Computed values

Compound, Space group, Case, Method, Computed bandgap [eV]
In₂PbZrO₆, R3, with the lattice vectors of Sc₂PbZrO₆, GW (G0W0@r2SCAN), 4.1